SnHgCs2Te4 (space group I-42m); DFT (PBEsol); formation energy -0.57 eV atom⁻¹